Computed values

r2SCAN run on Sr₂YAgS₄ (strontium yttrium silver sulfide) (P2/m) finished: hull distance = 80 meV per atom, atomization energy per atom = 4.75 eV/atom, crystal density = 4.26 g/cc
r2SCAN+rVV10 run on HgPuBr6 (C2/m) finished: hull distance = 48 meV per atom, atomization energy per atom = 2.81 eV/atom, crystal density = 5.90 g/cc, spin-orbit-corrected formation energy per atom = -1.154 eV/atom
r2SCAN run on InAl₂F₉ (indium aluminum fluoride) (P321) finished: hull distance = 28 meV per atom, atomization energy per atom = 4.94 eV/atom, crystal density = 3.85 g/cc
r2SCAN run on Pb₂ZnNpO₈ (lead zinc neptunium oxide) (Cmmm) finished: hull distance = 61 meV per atom, atomization energy per atom = 4.56 eV/atom, crystal density = 8.64 g/cc, spin-orbit-corrected formation energy per atom = -1.691 eV/atom
r2SCAN+rVV10 run on RbTlGa₂I₄ (rubidium thallium gallium iodide) (P2/m) finished: hull distance = 126 meV per atom, atomization energy per atom = 2.60 eV/atom, crystal density = 4.89 g/cc, spin-orbit-corrected formation energy per atom = -0.689 eV/atom
r2SCAN+U+rVV10 run on InTiSnCl6 (C2) finished: hull distance = 54 meV per atom, crystal density = 3.23 g/cc, spin-orbit-corrected formation energy per atom = -1.396 eV/atom
r2SCAN+rVV10 run on Fr₃InS₃ (francium indium sulfide) (C2/m) finished: hull distance = 0.0 meV per atom, crystal density = 5.46 g/cc, spin-orbit-corrected formation energy per atom = -1.261 eV/atom
r2SCAN+rVV10 run on Rb₂MgPu₂Se₆ (rubidium magnesium plutonium selenide) (C2/m) finished: hull distance = 57 meV per atom, atomization energy per atom = 4.01 eV/atom, crystal density = 5.49 g/cc, spin-orbit-corrected formation energy per atom = -1.566 eV/atom